Computed values

Within HSE06 on r2SCAN geometries, an In atom (neighbours O at 2.07, 2.15, 2.22 and 2.23 Å; nearest metal Zn at 3.12 Å; 2.8 Å from the defect) with the most spin in its sphere at an O vacancy holding one H (charge 0; as H on metal; the missing O was bonded to 3 In; nearest metals In at 2.0 Å, In at 2.3 Å, Zn at 2.8 Å, In at 2.8 Å and Zn at 3.2 Å) in amorphous In-Zn oxide (In:Zn = 1:1) (remark: a learned potential made the glass; it may ionize in a larger cell; this form is never the stable one in HSE06) is found to have an integrated s spin density within the atom's PAW sphere of 0.113 electrons, a p-electron spin moment of the atom within its PAW sphere of 0.057 electrons and an atomic d spin population ρd within the PAW radius of 0.014 electrons.
an O vacancy with 2 N in place of 2 O beside it near the interface of amorphous HfO2 on amorphous In2O3 (2.4 Å into the amorphous In2O3 from interface 1) was studied in DFT-r2SCAN (remark: one site in one model; the glass itself may hold the carrier; the defect moves or rebonds away from this site; an unsure charge correction; the same calculation in HSE06 missed its lab check), where its ε(+6/+5) − E_VBM, a-In2O3 equals 0.63 eV.